compound	space group	functional	B_0 [GPa]
Cs2SrSn2S4	C2/m	PET-OMAD-S (machine-learned potential)	22